| formula | case | method | remark | atoms-in-molecules (AIM) charge of the reacting Si atom at the transition state [e] | atoms-in-molecules (AIM) charge of the reacting C atom at the transition state [e] |
|---|---|---|---|---|---|
| a-SiO2 (4.1 OH/nm²) | reaction benzaldehyde → C7H6O* (in which the surface's O-Si bond parts), 1.45 nm² cell | r2SCAN+rVV10 | one patch of a glass that a learned potential made; the slab has a lower form | 3.35 | 0.93 |